Calculated properties

Task: estimate the HSE06 result for a gallium vacancy near the interface of Si$_3$N$_4$ with the two polar faces of Al$_{0.25}$Ga$_{0.75}$N (site 0.7 Å inside Al$_{0.25}$Ga$_{0.75}$N from interface 1, where the metal face (0001) of Al$_{0.25}$Ga$_{0.75}$N meets Si$_3$N$_4$, with 4 N nearest neighbours) (remark: one site in one model; this method missed its lab check).
Answer: isotropic N-14 hyperfine coupling of the atom with the most spin (charge state 0) 12.9 MHz

Task: estimate the HSE06 result for N on O's site near the interface of amorphous HfO2 on amorphous InGa3Zn2O8 (0.6 Å into the amorphous InGa3Zn2O8 from interface 1, at a site bonded to 1 Ga + 1 Hf + 1 Zn) (remark: one site in one model; this method missed its lab check).
Answer: isotropic N-14 hyperfine coupling of the atom with the most spin (charge state 0) 26.3 MHz